{"compound": "AuInO2", "space_group": "R-3m", "system": "-3% uniaxial strain along [11-20]", "method": "DFT (PBEsol)", "cell volume per atom [Å^3/atom]": 14}
{"compound": "Te8 W1 Zr1", "space_group": "P422, tetragonal", "system": "+1% biaxial strain in the (110) plane", "method": "PET-MAD-S 1.6 (machine-learned potential)", "cell volume per atom [Å^3/atom]": 31}